Crystal, Symmetry, System, Theory, Result
Al5Ag, Pmmm, -, DFT-LDA, average DOS within approximately ±0.2 eV of the Fermi level 0.376 states/eV per atom
SnPd5As, P4/mmm, -, rVV10, mean atomic volume 17.2 Å³/atom
AgIrS2, R-3m, -, optB88-vdW, frequency of the lowest Γ-point optical mode (negative values denote imaginary frequencies) 58.51 cm-1
Ru3Ta2Hf, P4/mmm, fixed HfZr2Ru3 cell, HISS, theoretical electronic band gap 0.00 eV